First-principles data

In3O2Y9 (No. 164), neutral O monovacancy, 28-site supercell | mBEEF | mean density of states in a window of roughly ±0.4 eV centred on E_F 0.882 states/eV per atom
InSb2Sn (No. 166), Mg substitutional on In, substitution level 1/7 | SOGGA | mean density of states in a window of roughly ±0.4 eV centred on E_F 0.539 states/eV per atom
La8SiGe5 (I-4), Ga substituting for Ge (site 2 of 2), 1 in 10 | GGA-PBEsol | mean density of states in a window of roughly ±0.4 eV centred on E_F 0.710 states/eV per atom
Ba3Cr2O8 (No. 166), Fe substitutional on Cr, substitution level 1/4 | GGA-PBEsol | mean density of states in a window of roughly ±0.4 eV centred on E_F 0.378 states/eV per atom | spin polarization near the Fermi level 87.61 % | net spin magnetization integrated over the cell 6 μB | largest single-site spin moment (m_max) 2.572 μB
AuCu2GeTe4 (I-42m) | HISS | mean density of states in a window of roughly ±0.4 eV centred on E_F 0.373 states/eV per atom
Zr2TiRuN4 (P21/m), neutral Ti-on-Zr antisite (site 1 of 2), 32-atom cell | HSEsol | mean density of states in a window of roughly ±0.4 eV centred on E_F 0.182 states/eV per atom
211 MAX phase AlCTa2, Mn substitutional on Al, x_Mn = 12.5% | HSEsol | mean density of states in a window of roughly ±0.4 eV centred on E_F 0.270 states/eV per atom | spin polarization near the Fermi level -0.79 % | net spin magnetization integrated over the cell 4.389 μB | largest single-site spin moment (m_max) 4.315 μB
PV2 (No. 62) | HSE | mean density of states in a window of roughly ±0.4 eV centred on E_F 0.527 states/eV per atom
C1b MnNiSb, neutral Sb-on-Ni antisite defect, 24-site supercell | r²SCAN | mean density of states in a window of roughly ±0.4 eV centred on E_F 0.259 states/eV per atom | spin polarization near the Fermi level 37.32 % | largest single-site spin moment (m_max) 4.013 μB
AuZr (No. 129) | r²SCAN | mean density of states in a window of roughly ±0.4 eV centred on E_F 0.509 states/eV per atom
Nb3Ru (P4/mmm) | HISS | mean density of states in a window of roughly ±0.4 eV centred on E_F 0.436 states/eV per atom
As3Ge3La10 (No. 157), neutral La monovacancy (next to 3 As, 3 Ge and 8 La), 48-site supercell | v2-sregTM | mean density of states in a window of roughly ±0.4 eV centred on E_F 0.959 states/eV per atom
NiP2Si (No. 115) | optB86b-vdW | mean density of states in a window of roughly ±0.4 eV centred on E_F 0.413 states/eV per atom
AsO6PbPt (No. 149), neutral O monovacancy, 27-site supercell | HSEsol (remark: doubtful: a missing or small moment may come from starting with too little spin, or none) | mean density of states in a window of roughly ±0.4 eV centred on E_F 0.181 states/eV per atom
Ag2Pt3 (No. 166) | GGA-PBEsol | mean density of states in a window of roughly ±0.4 eV centred on E_F 0.825 states/eV per atom
Al2CuPt2Ru (No. 115), neutral Cu monovacancy, 24-site supercell | EV93 | mean density of states in a window of roughly ±0.4 eV centred on E_F 0.727 states/eV per atom
BaSi2 (P6/mmm), Au substituting for Si, 12.5% Au | r²SCAN | mean density of states in a window of roughly ±0.4 eV centred on E_F 0.389 states/eV per atom
GaLa3Zn2 (No. 65) | HSE | mean density of states in a window of roughly ±0.4 eV centred on E_F 0.775 states/eV per atom
NiSr3 (No. 182) | vdW-DF3-opt1 (remark: doubtful: the average over energy may be far from the value at the Fermi level itself, and can even change the other way) | mean density of states in a window of roughly ±0.4 eV centred on E_F 0.646 states/eV per atom
AuZnZr2 (No. 139) | r²SCAN | mean density of states in a window of roughly ±0.4 eV centred on E_F 0.924 states/eV per atom
Ge3Si5C6 (P1) | r²SCAN+SOC | mean density of states in a window of roughly ±0.4 eV centred on E_F 0.102 states/eV per atom
NbPdSi (No. 62) | r²SCAN | mean density of states in a window of roughly ±0.4 eV centred on E_F 0.530 states/eV per atom
C2InNb4Si (No. 187), neutral In monovacancy, 32-site supercell | r²SCAN+SOC | mean density of states in a window of roughly ±0.4 eV centred on E_F 0.465 states/eV per atom
As3CuNi4Y2 (No. 115) | HSE | mean density of states in a window of roughly ±0.4 eV centred on E_F 0.339 states/eV per atom